First-principles data

| crystal | space group | case | theory | remark | result |
|---|---|---|---|---|---|
| Ta1 Zn3 | No. 187 | - | r2SCAN | - | mean atomic volume 15.5 Å³ per atom |
| N3 Zr4 | No. 2 | - | r2SCAN+SOC | - | DOS near E$_F$ (about ±0.4 eV) 0.366 states/eV per atom |
| ordered Nb$_3$Se$_{0.25}$S$_{0.75}$ | No. 202 | - | GFN1-xTB (tight binding) | doubtful: the cell and its end members may not have kept one structure | formation energy referenced to the Pm$\bar{3}$n phases of Nb$_3$S and Nb$_3$Se -21.75 meV atom⁻¹ |
| Co1 Ir1 | No. 62 | (100) surface, t$_{film}$ = 9.1 Å | HISS | - | computed E$_{gap}$ 0.00 eV |
| Cd1 Na1 P1 S4 | No. 82 | (100) surface, t$_{film}$ = 9.6 Å | LDA | - | computed minimum direct band gap 2.483 eV |
| Co4 Pd1 | No. 164 | (10$\bar{1}$1) surface, t$_{film}$ = 8.8 Å | PBEsol | - | computed E$_{gap}$ 0.00 eV |
| Ca1 Cl1 In1 O2 | No. 12 | (100) surface, t$_{film}$ = 16.2 Å | HSE06 | - | E$_{surf}$ 0.75 J/m^2 |
| Mg2Pd3As2 | C2/m | neutral Pd-on-Mg antisite, 28-atom cell | MVS | - | DOS near E$_F$ (about ±0.4 eV) 0.374 states/eV per atom |
| NbIrCu4 | F-43m | neutral Ir vacancy, 24-atom cell | SCAN+rVV10 | - | DOS near E$_F$ (about ±0.4 eV) 0.447 states/eV per atom |
| Rh4 Si3 Sr1 | No. 123 | V$_{\mathrm{Rh}}^{×}$ defect, 32-atom simulation cell, with respect to the elemental phases | PBEsol | - | defect formation enthalpy ΔH$_f$ 2.68 eV |
| Cr1 Mo1 V2 | No. 123 | (110) surface, t$_{film}$ = 6.3 Å | r2SCAN | - | mean NN distance 2.502 angstrom; slab thickness between the outermost nuclei 4.378 angstrom; shortest interatomic distance d$_{min}$ 2.447 angstrom |
| Ag2 Al3 Sr1 | No. 191 | Zn$_{\mathrm{Ag}}$ defect, 1/12 substitution | PET-OMat-S (machine-learned potential) | - | substitution energy 0.15 eV |
| Cu1 Ga1 Mn1 | No. 194 | (10$\bar{1}$0) surface, t$_{film}$ = 10.6 Å | r2SCAN | - | DOS near E$_F$ (about ±0.2 eV) 0.527 states/eV per atom; electron spin polarization in an energy window around E$_F$ -32.17 %; highest spin magnetic moment among all atomic sites 3.957 Bohr magnetons |
| GdCuO2 | R-3m | (11-20) surface, 5.4 Å film | HSE06 | - | ionization potential (IP) 4.21 eV |
| Ca1 Hg3 Mg2 O6 | No. 12 | - | LDA | doubtful: it includes the strain energy of another functional's geometry | formation energy from the elements -1.87 eV per atom |
| C1 N1 Nb1 Zr1 | No. 156 | Pb$_{\mathrm{Zr}}$ defect (site 3 of 3), 1/12 substitution | HSE06 | - | substitution energy 7.19 eV |
| V15Al | Pm-3m | - | TM | - | DOS near E$_F$ (about ±0.4 eV) 1.451 states/eV per atom |
| Ba2 Nb2 O7 | No. 12 | (110) surface, t$_{film}$ = 18.6 Å | PBEsol | - | ionization potential (IP) 6.19 eV |
| Fe8 N1 | No. 139 | (101) surface, t$_{film}$ = 4.1 Å | HSE06 | - | total magnetic moment per atom 2.69 Bohr magnetons per atom |
| La2NiPtO6 | C2/m | - | DD-RSH-CAM | not the ground state | computed width of the largest electronic gap close to E$_F$ 3.929 eV; computed energy of the lowest unoccupied state relative to the highest occupied state 3.929 eV; highest spin magnetic moment among all atomic sites 1.825 Bohr magnetons |
| CeAgGe | - | (11-20) film, about 9 Å thick | PBEsol | - | work function φ 3.60 eV |
| Mo2 Pd3 | No. 139 | - | MACE-MPA-0 (machine-learned potential) | - | mean atomic volume 15.3 Å³ per atom |
| Cu1 Ru2 Ti3 | No. 123 | Cu$_{\mathrm{Ti}}^{×}$ defect (next to 8 Ru), supercell size: 24 atoms | r2SCAN+SOC | - | DOS near E$_F$ (about ±0.4 eV) 0.688 states/eV per atom |
| B2 Hf1 Ni2 | No. 139 | V$_{\mathrm{Ni}}^{×}$ defect, 25-atom simulation cell, with respect to the elemental phases | r2SCAN | - | defect formation enthalpy ΔH$_f$ 2.48 eV |
| SrScPt2Zn | I-4m2 | - | HSE06 | - | DOS near E$_F$ (about ±0.2 eV) 0.403 states/eV per atom |
| Sc2Cu2Zn3 | C2/m | Al substituting for Zn (12-fold site), 1 in 12 | HSE06 | - | substitution energy -0.26 eV |
| Al4 Co3 Pt1 | No. 123 | Ge$_{\mathrm{Al}}$ defect, 1/16 substitution | HISS | - | DOS near E$_F$ (about ±0.4 eV) 0.197 states/eV per atom |
| ordered GaP$_{0.25}$As$_{0.5}$Sb$_{0.25}$ | No. 6 | V$_{\mathrm{Sb}}^{×}$ defect, supercell size: 32 atoms | optB86b-vdW | doubtful | total magnetization of the cell 0.332 Bohr magnetons; highest spin magnetic moment among all atomic sites 0.052 Bohr magnetons |
| ordered PbSe$_{0.25}$Te$_{0.5}$S$_{0.25}$ | No. 65 | - | GFN1-xTB (tight binding) | - | compression modulus 98 GPa |
| Ge4 La3 Pt2 | No. 12 | - | PET-MAD-S 1.6 (machine-learned potential) | - | Hill shear modulus 37.65 GPa; VRH Young's modulus 97.25 GPa; ν$_{VRH}$ 0.292; longitudinal acoustic velocity (polycrystalline average) 3.813 km/s; aggregate shear-wave velocity V$_S$ 2.068 km/s; θ$_D$^el 241.6 K |
| ordered Sn$_{0.125}$Ge$_{0.8125}$Si$_{0.0625}$ | No. 156 | Si$_{\mathrm{Ge}}^{×}$ defect (site 12 of 13), 48-atom simulation cell, with respect to the elemental phases | SCAN+rVV10 | doubtful: it includes the strain energy of another functional's geometry | defect formation enthalpy ΔH$_f$ 0.12 eV |
| rock salt ZrC | No. 225 | Rh$_{\mathrm{Zr}}$ defect, 1/16 substitution | LDA | - | DOS near E$_F$ (about ±0.4 eV) 0.268 states/eV per atom |